Calculated properties

Crystal  Case  Method  Remark  Reacting H-O distance at the transition state (shorter of two) [Å]  Reacting H-O distance at the transition state (longer of two) [Å]  Reacting Hf-O distance at the transition state (shortest of 3) [Å]  Reacting Hf-O distance at the transition state (longest of 3) [Å]
amorphous SiO2 with 4.1 OH per nm²  reaction O-H* + Hf(NO3)4 → O-Hf(NO3)3* + HNO3 at a full inhibitor layer of (dimethylamino)trimethylsilane (bound by SiMe3(NMe2) + H* → SiC3H9* + C2H7N; 2.8 per nm²), 1.45 nm² cell  r²SCAN+rVV10  one patch of a glass that a learned potential made; the slab has a lower form  1.16  1.31  2.17  3.21